First-principles data

We ran r2SCAN meta-GGA on GdHgSn2 (space group P4/mmm, tetragonal) and found that its bulk modulus B is 65 GPa.
We ran r2SCAN meta-GGA on Hf3ZrO8 (space group P-1) and found that its bulk modulus B is 202 GPa.
When Ti15NbN16 (space group Im-3m, cubic) is calculated with r2SCAN meta-GGA, the bulk modulus B is 299 GPa.
When Dy5SiS5 (space group C2/m) is calculated with r2SCAN meta-GGA, the bulk modulus B is 76 GPa.
We ran r2SCAN meta-GGA on Cu3TaSe2S2 (space group Cmm2, orthorhombic) and found that its bulk modulus B is 41 GPa.
We ran r2SCAN meta-GGA on Y3Sc2Sb3 (space group P6_3/mcm, hexagonal) and found that its bulk modulus B is 72 GPa.
When Ti2FeRu3Rh2B2 (space group P2/m, monoclinic) is calculated with r2SCAN meta-GGA, the bulk modulus B is 252 GPa.
When Cu9Al4 (space group P-43m, cubic) is calculated with r2SCAN meta-GGA, the bulk modulus B is 148 GPa.
We ran r2SCAN meta-GGA on Cs3Ca2I2Cl5 (space group I4/mmm) and found that its bulk modulus B is 19 GPa.
We ran r2SCAN+rVV10 on Ag8Au (space group I4/mmm, tetragonal) and found that its bulk modulus B is 119 GPa.
When Sc2VRe3 (space group R-3m, rhombohedral) is calculated with r2SCAN meta-GGA, the bulk modulus B is 209 GPa.
When Ho8Cr7TaO32 (space group I-42m, tetragonal) is calculated with r2SCAN+U, the bulk modulus B is 145 GPa.
When TbB (space group R-3m, rhombohedral) is calculated with r2SCAN+rVV10, the bulk modulus B is 80 GPa.
We ran r2SCAN+rVV10 on Sr4NiZn3 (space group Pmm2) and found that its bulk modulus B is 29 GPa.
We ran r2SCAN+D4 on ThCCl (space group C2/m, monoclinic) and found that its bulk modulus B is 38 GPa.
We ran DFT-LDA on Au2HfIn (space group Fm-3m, cubic) and found that its bulk modulus B is 161 GPa.
We ran r2SCAN meta-GGA on Gd3Ru2In4 (space group P-6, hexagonal) and found that its bulk modulus B is 82 GPa.
We ran r2SCAN meta-GGA on BaPt2 (space group Fd-3m) and found that its bulk modulus B is 116 GPa.
When Cd8Zn3OsTe12 (space group P1) is calculated with r2SCAN meta-GGA, the bulk modulus B is 44 GPa.
We ran r2SCAN meta-GGA on Fe2Ir (space group I4/mmm, tetragonal) and found that its bulk modulus B is 221 GPa.
When calcium metagermanate perovskite (space group Pnma, orthorhombic) is calculated with r2SCAN meta-GGA, the bulk modulus B is 199 GPa. In experiments on it, the bulk modulus is 194 GPa (GdFeO3-type perovskite, isothermal, from high-pressure compression).
When DyAgSi (space group P-62m) is calculated with r2SCAN meta-GGA, the bulk modulus B is 97 GPa.
We ran r2SCAN meta-GGA on ThAu2In (space group Fm-3m, cubic) and found that its bulk modulus B is 111 GPa.
We ran DFT (PBEsol) on V3GaN (space group Cmcm, orthorhombic) and found that its bulk modulus B is 204 GPa.